Simulation summary

Fe₆BSi₂ [P31m], neutral vacancy on the iron sublattice (13-fold site), 27-atom cell by DFT (LDA) -> density of electronic states g(E) within roughly 0.4 eV on either side of the Fermi level 0.645 states/eV per atom, spin polarization near the Fermi level -41.93 %, net μ_spin per cell 34.73 Bohr magnetons, largest single-site spin moment (m_max) 2.329 Bohr magnetons
ordered Hf₀.₅Ti₀.₅Te₂ [P3̄m1] by mBEEF -> density of electronic states g(E) within roughly 0.4 eV on either side of the Fermi level 0.374 states/eV per atom
Fe₄Co₃Pd intermetallic [I4/mmm], cobalt-site rhodium (next to 4 Co and 8 Fe), 1 in 12 by DFT-r2SCAN -> density of electronic states g(E) within roughly 0.4 eV on either side of the Fermi level 0.620 states/eV per atom, spin polarization near the Fermi level -57.52 %, net μ_spin per cell 71.83 Bohr magnetons, largest single-site spin moment (m_max) 3.204 Bohr magnetons
ZrAgZnSn intermetallic [Pmmm] by BEEF-vdW -> density of electronic states g(E) within roughly 0.4 eV on either side of the Fermi level 0.374 states/eV per atom
LaRh₂B₂N [I4/mmm], neutral vacancy on the rhodium sublattice, 30-atom cell by SG4 -> density of electronic states g(E) within roughly 0.4 eV on either side of the Fermi level 0.256 states/eV per atom
mitrofanovite Pt₃Te₄, platinum-site rhodium (next to 3 Pt and 3 Te), 8.33% Rh by AM05 -> density of electronic states g(E) within roughly 0.4 eV on either side of the Fermi level 0.366 states/eV per atom
hafnium tantalum selenide (Hf₄TaSe₁₀) [P1̄], hafnium-site niobium (site 1 of 2), 1 in 8 by vdW-DF-cx -> density of electronic states g(E) within roughly 0.4 eV on either side of the Fermi level 0.337 states/eV per atom
PtCu [Pm-3m] by WC (remark: doubtful: the average over energy may be far from the value at the Fermi level itself, and can even change the other way) -> density of electronic states g(E) within roughly 0.4 eV on either side of the Fermi level 1.182 states/eV per atom
Ca2MgNi4Sb3 [P-4m2], neutral Sb vacancy (5-fold site), 30-atom cell by DFT-PBEsol -> density of electronic states g(E) within roughly 0.4 eV on either side of the Fermi level 0.679 states/eV per atom
Au7Ag5 [C2/m] by r²SCAN+D3(BJ)+SOC -> density of electronic states g(E) within roughly 0.4 eV on either side of the Fermi level 0.266 states/eV per atom
ZrTe₂ (zirconium ditelluride) [C2/m], tellurium-site bromine, 1 in 24 by rVV10 -> density of electronic states g(E) within roughly 0.4 eV on either side of the Fermi level 0.350 states/eV per atom
InB4Sb5 [Cm], neutral Sb vacancy (next to 2 B), 30-atom cell by HSEsol -> density of electronic states g(E) within roughly 0.4 eV on either side of the Fermi level 0.120 states/eV per atom